According to r2SCAN+U+rVV10, the (001) surface of C6H12N2NiO6 (space group P21) (terminated by H over OH2 (out of CONH3), C (out of CH), COH, H (out of CH), CNH (out of CONH3) and O) has a shift of the outer H atoms toward the vacuum, relative to the slab midplane of -3.81 Å. At the r²SCAN level, the (001) surface of Hf4Al11Si (space group Pmmm) (terminated by 2 Al over Al) shows a workfunction of 4.30 eV. According to r²SCAN, a H interstitial complexed with S substituting for As (H_i–S_As) in CuAu-I ordered In0.5Ga0.5As (ordered alloy phase) has an association energy (S_As¹⁺ + H_i¹⁺ → (S_As–H_i)²⁺, > 0 is attractive) of -0.32 eV. At the r²SCAN level, the (101) surface of Rh2MnSb (space group I4/mmm) (ending in Rh over Sb and, on the other side, ending in Mn over Rh) shows an average surface energy of 1.55 J m⁻² and a mean tensile surface stress averaged over in-plane directions of 1.6 N/m. At the r2SCAN+rVV10 with HSE06 band edges level, Cl on S's site in stibnite Sb2S3 (space group Pnma) (site 4c at 0.38 0.25 0.56, in the growth that favours it most) shows a formation energy E_f of the defect with charge +1 for a Fermi level at the top of the valence band of -0.83 eV, a formation energy E_f of the defect with charge 0 for a Fermi level at the top of the valence band of 0.91 eV and a formation energy E_f of the defect with charge -1 for a Fermi level at the top of the valence band of 1.99 eV. At the r2SCAN with HSE06 band edges level, K substituting for Ba (KBa) in BaAl4O7 (space group Pnma) (remark: further charges may be stable) shows a ZPL position for electron capture by a center of charge 0 of 4.44 eV, a Franck–Condon shift for electron capture at charge 0 of 1.43 eV, a mean phonon energy ħω for electron capture at q = 0 of 71 meV, a lower bound on the Huang–Rhys factor S for electron capture in charge state 0 of 20.3, a classical ΔEb for nonradiative electron capture at charge 0 of 1.58 eV and an Eem (radiative e⁻ capture, initial charge 0) of 3.01 eV. According to r²SCAN, the (0001) surface of Ti2AlC (space group R3m) (terminated by Ti over C) has a workfunction of 4.73 eV. At the r2SCAN+rVV10 with HSE06 band edges level, a Se vacancy (VSe) in Ag2CdGeTe2Se2 (space group Fmm2) (at the chemical potential limit most favorable to the defect) (remark: further charges may be stable) shows a defect formation enthalpy with the Fermi energy at midgap of 1.51 eV.